Compound, Symmetry, Case, Functional, Calculated band-gap energy [eV]
potassium lanthanum titanium oxide KLaTi2O6, "P4/mmm, No. 123", -, DFT (PBEsol), 1.79
Hf1 S1 Te1, "P3m1, No. 156", uniaxial strain ∥ [11-20]: +1%, r2SCAN meta-GGA, 0.00